DFT results

Formula; Space group; System; Method; Remark; Solute–vacancy binding enthalpy at 0 K (positive when the pair is bound) [eV]
Pd2Si; P-62m; Ge diffusion by exchange with a vacancy, occupying the Pd lattice site, associated with a missing Pd atom; r2SCAN; "not checked against measurements; the host rearranges differently round the pair and the lone vacancy"; 0.62
TiTaN2; I41/amd; Ge migration by the vacancy mechanism, an ordered alloy, on N's site, paired with a vacancy of N; r2SCAN; not checked against measurements; 0.29
TiSi2; Cmcm; Mn diffusion by exchange with a vacancy, on the Ti site, paired with a V_Ti, axes a < c < b; r2SCAN; not checked against measurements; 0.04
CuAl2; I4/mcm; Os migration by the vacancy mechanism, on Al's site, paired with a vacancy of Al; optB86b-vdW on r2SCAN geometries; not checked against measurements; 0.24
ZrC; Fm-3m; W diffusion by exchange with a vacancy, occupying the Zr lattice site, associated with a missing Zr atom; optB86b-vdW on r2SCAN geometries; not checked against measurements; 0.69
Mo3Si; Pm-3n; Au diffusion by exchange with a vacancy, occupying the Mo lattice site, associated with a missing Mo atom; PBEsol on r2SCAN geometries; not checked against measurements; 1.72
MoN; Pnma; Li diffusion by exchange with a vacancy, replacing molybdenum, paired with a molybdenum vacancy, with b < c < a; r2SCAN; "not checked against measurements; the perfect host can distort, which makes this less sure; a structure wasn't relaxed in its final electronic state"; -0.01
Ni3Si; Pm-3m; Mg diffusion by exchange with a vacancy, occupying the Ni lattice site, associated with a missing Ni atom; RPBE on r2SCAN geometries; not checked against measurements; 0.24
IrO2; P42/mnm; Ga diffusion by exchange with a vacancy, occupying the Ir lattice site, associated with a missing Ir atom; RPBE on r2SCAN geometries; not checked against measurements; 0.00
RuTi; Pm-3m; Mn migration by the vacancy mechanism, on Ru's site, paired with a vacancy of Ru; r2SCAN; not checked against measurements; -0.06
TiSi; Pnma; Hf diffusion by exchange with a vacancy, replacing titanium, paired with a titanium vacancy, with b < c < a; PBEsol on r2SCAN geometries; not checked against measurements; 0.04
NiSi2; Fm-3m; La diffusion by exchange with a vacancy, occupying the Si lattice site, associated with a missing Si atom; RPBE on r2SCAN geometries; not checked against measurements; 2.69